First-principles data

Q: What does r2SCAN+rVV10 give for a t-Hf0.5Zr0.5O2 (100) slab in vacuum (P42/nmc, 8 cation layers) (indexed on a 3.6 × 3.6 × 5.2 Å cell, Hf and Zr in alternate planes, with 1 × (O replaced by 2 F) on each face per 37 Å² cell) (remark: not checked against measurements; it may have no barrier to the lower form; only metastable)?
A: The interlayer spacing between cation layers 1 and 2 (numbered from the surface, averaged over both faces) is 1.478 Å, the interlayer spacing between cation layers 2 and 3 (numbered from the surface, averaged over both faces) is 2.016 Å, the interlayer spacing between cation layers 3 and 4 (numbered from the surface, averaged over both faces) is 1.668 Å and the interlayer spacing between cation layers 4 and 5 (numbered from the surface, averaged over both faces) is 1.902 Å.

Task: estimate the optB88-vdW//rev-vdW-DF2 result for the reaction Ti(cyclo[CCHCHCHCHCH])(C6H6)* → Ti(C6H6)* + cyclo[CCHCHCHCHCH]* on Al-terminated γ-TiAl(110) (remark: the same calculation in rev-vdW-DF2 missed its lab check; the program warned about an electronic state).
Answer: forward barrier Ea,fwd, referenced to the adsorbed reactant 0.16 eV

Q: What does transition-state theory on rev-vdW-DF2//r2SCAN+rVV10 give for the reaction MoO2Cl* + H2 → MoHOCl(OH)* on amorphous MoO3 with 4.1 OH per nm² (a model of molybdenum's native oxide), carrying the product of O-H* + MoO2Cl2 → O-MoO2Cl* + HCl (1.46 nm² cell, gas at 10 Pa) (remark: not checked against measurements; one patch of a glass that a learned potential made; the precursor's own reaction is doubtful)?
A: The log10 of the forward rate constant from the adsorbed state (s⁻¹) at 250 °C is -4.9.

Task: estimate the r2SCAN ΔSCF result for an added O atom (bonded to 1 Ti at 1.80 Å and 2 Hf at 2.17 to 2.24 Å; 1.8 Å into the amorphous HfO2 from the electrode's outer plane) at interstitial O (1.8 Å into the amorphous HfO2 from the electrode's outer plane) in a stack of TiN(001)/a-HfO2/TiN(001) stack with 5.2 extra O atoms per nm² (remark: atoms' shifts narrowly missed their lab check; one small model of the interface; the stack has a lower, rebuilt form; includes a wider rearrangement of the stack; atoms move off their sites; the oxide's binding energies are probably too high).
Answer: O 1s BE (vs. EF, calibrated to one measured line) 529.81 eV

Task: estimate the r²SCAN result for V_O defect in amorphous In-Ga-Zn oxide, In/Ga/Zn = 4/1/1 (remark: a learned potential made the glass; not checked against measurements; the RPA puts such levels lower in energy; some of its traps are shallow in r2SCAN, and may ionise in a larger cell).
Answer: sample-to-sample standard deviation of the +2/0 charge-state transition level, between the ground-state sites of each charge 0.14 eV

Task: estimate the HSE06 (partly with r2SCAN force constants) + T-matrix and Boltzmann transport result for the O_{Sb} defect in B3 AlSb (charge -1, O relaxed off the site, no free-carrier scattering, 1e20 defects/cm³) (remark: the same calculation in r2SCAN missed its lab check on dopants that give free carriers; the defect's scattering is probably a little low).
Answer: LTC at 300 K with the defect modelled solely by changes in interatomic force constants 11.9 W/mK

Q: What does HSE06 give for a Si dangling bond (backed by three Si) near the interface of HfO2 on Si(001) (0.6 Å into the Si from interface 1, the upper (001) face of Si against HfO2, total charge +1, reaction: among the atoms of Si-H + H on an anion, a step that breaks Si-H and O-H and forms Si-H and O-H) (remark: one path at one site in one model; a more direct path may be much lower; this method missed its lab check)?
A: The energy at the top of the reaction barrier, taking an isolated uncharged dangling bond plus free H2 plus a hole at the silicon valence-band top as zero is 0.05 eV.

Task: estimate the LDA result for monoclinic HfO2, space group P21/c, doped with gadolinium (12.5% of cation sites) and containing 3.12% compensating oxygen vacancies (clamped to the polar phase's (111) plane at +2% biaxial strain, in its own lowest orientation, one quasi-random Hf28Gd4O62 cell) (remark: not checked against measurements).
Answer: average low-frequency dielectric constant at constant strain 18.2, static ε^S33 in the film frame, long axis at ~55° and twofold axis at ~55° to the film normal, normal within the obtuse monoclinic angle 18.6, average high-frequency dielectric constant ε∞ 5.01, lowest principal static κ at fixed strain 15.9, intermediate principal static dielectric constant at constant strain 18.8 and highest principal static relative permittivity at constant strain 19.9